Calculated properties

Cl6SnTl2 (Fm-3m) by DFT-LDA => E_form -1.4 eV atom⁻¹
TaS2, sheet by HSE06 hybrid DFT => computed band gap 0.0 eV
costibite (CoSSb), neutral Sb-on-Co antisite (Sb_Co), 24-atom supercell by r2SCAN meta-GGA => mean density of states in a window of roughly ±0.4 eV centred on EF 0.302 states/eV per atom
BrInPSn (R3m), neutral Sn-on-P antisite (Sn_P), 28-atom supercell, referenced to the pure elements by SevenNet-l3i5 (machine-learned potential) => formation energy E_f 0.5 eV
CuLaOS (P4/nmm), neutral H at an interstitial site (H_i), 32-atom supercell, referenced to the pure elements by PET-OMat-S (machine-learned potential) => formation energy E_f 1.4 eV
2H-CSi (P63mc), (11-20) surface, H-terminated 7.7 Å slab by PBE0@PBE => valence band maximum below the vacuum level 6.1 eV
Cu2Rh (I4/mmm), (001) surface, 10.9 Å thin film by GGA-PBE => surface energy σ 1.5 J m⁻²
GeSi3W2 (Amm2), neutral Ge-on-Si antisite (Ge_Si) (next to 3 Ge, 2 Si and 5 W), 36-atom supercell by GGA-PBEsol => mean density of states in a window of roughly ±0.4 eV centred on EF 0.177 states/eV per atom
HgMgTe4Zn2 (I-42m) by SevenNet-l3i5 (machine-learned potential) => isotropic shear modulus μ (Hill approximation) 15.63 GPa, Young's modulus E in the Hill approximation 41.33 GPa, elastic stiffness coefficient c11 50.30 GPa, elastic stiffness coefficient c12 32.65 GPa, elastic stiffness coefficient c13 32.82 GPa, elastic stiffness coefficient c33 51.74 GPa
H2Li2O5S (P21) by RPBE (remark: doubtful: it includes the strain energy of another functional's geometry) => E_form -1.5 eV atom⁻¹ [lab value: formation enthalpy -414.8 kcal/mol, or -1.799 eV/atom (298 K)]
N2NiO6 (Pa-3), neutral vacant N site (Va_N), 36-atom supercell by GGA-PBE => average outward displacement of the defect's nearest neighbors -0.362 Å, maximum atomic displacement in the host lattice 1.217 Å
eta-AuSn4 (Ccce) by r2SCAN+rVV10 => mean density of states in a window of roughly ±0.2 eV centred on EF 0.400 states/eV per atom